{"compound": "reaction Ru(chd)(CO)3* + O* → Ru(chd)(CO)2* + CO2* on Ru(10-11)", "system": "chd: 1,3-cyclohexadiene", "method": "rev-vdW-DF2", "remark": "this method puts whole depositions too far uphill", "reaction energy (each species adsorbed separately) [eV]": 0.71}